r2SCAN+rVV10//rev-vdW-DF2 run on Ir(CH2CHCH2)(CO)3* + O* → Ir(CH2CHCH)(CO)3* + OH* over Ir(111) at an O precoverage of 7.4 per nm², periodic surface cell of 1.61 square nanometres (remark: the same calculation in rev-vdW-DF2 missed its lab check on clean surfaces' barriers; the barrier may be far too high, as the path may not begin at the reactant's lowest pose; the clean surface was searched harder than the layer; the clean surface's cell may differ in width; it binds differently on the clean surface) finished: ΔΔE_TS (covered − clean, each vs. gas phase) = 2.36 eV
r2SCAN+rVV10//rev-vdW-DF2 run on the reaction Ru(acac)2(CO)2* → Ru(CH3C(O)CHC(CH2)O)(acac)(CO)2* + H* on Ru(0001) precovered with 15.7 Zn per nm², 1.59 nm² cell, acac: acetylacetonate (remark: the same calculation in rev-vdW-DF2 missed its lab check on clean surfaces' barriers; it binds differently on the clean surface) finished: ΔΔE_TS (covered − clean, each vs. gas phase) = 4.33 eV
r2SCAN+rVV10//rev-vdW-DF2 run on CH3CH2OH* dissociation to CH3CH2O* + H* on (CH3)3CN/Mo(110) with 2.9 (CH3)3CN species/nm², periodic surface cell of 1.75 square nanometres (remark: the same calculation in rev-vdW-DF2 missed its lab check on clean surfaces' barriers; the clean surface's cell may differ in width) finished: ΔΔE_TS (covered − clean, each vs. gas phase) = 0.47 eV
optB88-vdW//rev-vdW-DF2 run on CH3CH(CH3)OH* → CH3CH(CH3)O* + H* on Rh(111) at a MeCp precoverage of 1.9 nm⁻², periodic surface cell of 1.57 square nanometres (remark: the same calculation in rev-vdW-DF2 missed its lab check on clean surfaces' barriers; it binds differently on the clean surface; the clean surface's cell may differ in width) finished: ΔΔE_TS (covered − clean, each vs. gas phase) = -0.14 eV
RPBE//rev-vdW-DF2 run on surface reaction SiH2I2* → SiHI2* + H* on silicon-terminated tetragonal MoSi2(112) precovered with 4.0 PF3/nm², periodic surface cell of 1.24 square nanometres (remark: the layer has a lower arrangement that the search missed; the surface itself rearranges; the layer rearranges into a lower form than its reference; the search may have missed a lower arrangement of the layer; the clean surface was searched harder than the layer; only an estimate, as no saddle converged) finished: ΔΔE_TS (covered − clean, each vs. gas phase) = 1.36 eV